We ran LDA on r2SCAN+rVV10 geometries on a freestanding HfO2 membrane with (101) faces and 8 cation layers, derived from the polar oIII polymorph (Pca2_1) (polar axis along c, each face with 3 extra O in peroxide form per 36 Å² surface cell) (remark: not checked against measurements) and found that its parent-crystal ΔE vs. bulk monoclinic (P21/c) is 48.6 meV per cation.
We ran HSE06 on r2SCAN+rVV10 geometries on a freestanding Hf0.5Zr0.5O2 membrane with (011) faces and 8 cation layers, derived from the polar oIII polymorph (Pca2_1) (polar axis c, Hf and Zr in alternate planes, with 1 × (O²⁻ added on the positive face and O²⁻ taken off on the negative face) per 37 Å² cell) (remark: not checked against measurements) and found that its parent-crystal ΔE vs. bulk monoclinic (P21/c) is 66.5 meV per cation.
We ran r2SCAN on r2SCAN+rVV10 geometries on a free-standing (001) slab of tetragonal (P42/nmc) ZrO2 with 6 cation layers (orientation given for a 3.6 × 3.6 × 5.2 Å bulk cell, top and bottom each with 1 × (O exchanged for 2 Cl) per 26 Å²) (remark: not checked against measurements) and found that its parent-crystal ΔE vs. bulk monoclinic (P21/c) is 79.8 meV per cation.